First-principles data

Crystal, System, Method, Remark, ¹⁷O C_Q [MHz], Spin density integrated over the atom's Voronoi cell [electrons]
ferroelectric orthorhombic HfO2, "(Y(Hf)–H(i)) defect complex, charge +1, spin 1/2, about C1 symmetry, nucleus: O with 2 Hf at 2.10 to 2.15 Å, 1 O at 2.36 Å and 1 Y at 2.39 Å, with the most spin", r²SCAN on HSE06 geometries, the electron may be partly the host's own, -9.06, 0.553